Formula; Symmetry; Case; Theory; Calculated bandgap energy [eV]; lab value
ordered Sn0.75Si0.25O2; P2/m, #10; -; HSE06@PBE; 2.9; -
A-type Y2O3; P-3m1, #164; (11-20)-oriented surface, slab thickness = 5.5 Å; HSE06@PBE; 3.6; bulk Y2O3 (cubic, Ia-3): band gap 5.6 eV
ordered Cd0.5Hg0.5S0.5Te0.5; P3m1, #156; -; PBEsol+D3(BJ); 0.0; -
Al3Ga2In3P3N5; Cm, #8; -; r2SCAN; 0.0; -